Compound, Symmetry, Case, Method, Remark, Result
S1 Te5 Zr4, #12, "(010) biaxial strain, ε = -3%", DFT-PBEsol, -, cell volume per atom 24 A^3/atom
Fe1 In1 La3, #221, -, DFT (r2SCAN), without LO-TO splitting, highest Γ-point phonon frequency 128 1/cm
Al1 In2 Sb3, #139, -, r2SCAN-L, -, cell volume per atom 27 A^3/atom
Mg3Hg4Se2Te5, R3m, "+1.6% uniaxial strain along [0001], other dimensions held", hybrid DFT (HSE06), -, computed direct band gap 0.511 eV; ΔE vs. the undeformed cell 1.744 meV per atom; uniaxial normal stress (compression negative) 1.079 GPa